DFT (PBEsol) predicts that Ta3Sn (space group P4/mmm, no. 123) has a mean density of states in a window of roughly ±0.4 eV centred on EF of 0.698 states/eV per atom.
WC predicts that SnGeSi (space group P-3m1, no. 164) has a mean density of states in a window of roughly ±0.4 eV centred on EF of 0.225 states/eV per atom.
v2-sregTM gives a neutral O interstitial in Ru5CuAl6 (space group Immm) (24-atom cell) a mean density of states in a window of roughly ±0.4 eV centred on EF of 0.428 states/eV per atom.
LDA (VWN) predicts that substitutional Pt on the Pd site (12-fold site) in Pd5Al2 (space group C2/c, no. 15) (1 of 20 replaced) has a mean density of states in a window of roughly ±0.4 eV centred on EF of 0.371 states/eV per atom.
DFT (r2SCAN) gives Sn substituting for Ge in Sc4GeN3 (space group P63/mmc) (16.7% Sn) a mean density of states in a window of roughly ±0.4 eV centred on EF of 0.188 states/eV per atom.
sX-LDA predicts that PtSTe (space group P21/m, no. 11) has a mean density of states in a window of roughly ±0.4 eV centred on EF of 0.287 states/eV per atom.
DFT (PBEsol) predicts that I substituting for Te in Cu2SiTe4 (space group I-42m) (3.12% I) has a mean density of states in a window of roughly ±0.4 eV centred on EF of 0.565 states/eV per atom.
DFT-LDA predicts that substitutional Cd on the Cu site (4-fold site) in Cu5ZnO8 (space group I-4m2, no. 119) (1 of 10 replaced) (remark: doubtful: the run may have ended in a false, metastable or unconverged electronic or spin state) has a mean density of states in a window of roughly ±0.4 eV centred on EF of 0.972 states/eV per atom, a total magnetic moment per cell of 0.021 μB and a maximum spin magnetic moment on a single atom of 0.002 μB.